[DD-PBE0 on HSE06 geometries] baddeleyite (zirconium(IV) oxide), Ca incorporated on the Zr sublattice, charge -1, spin 1/2, about C1 symmetry, nucleus: Zr with 7 O at 2.04 to 2.24 Å, 2.12 Å from the atom with the most spin (remark: this charge is never the stable one; the isotropic part lacks core polarization): ⁹¹Zr anisotropic hyperfine coupling constant b (A∥ = a + 2b) = 0.57 MHz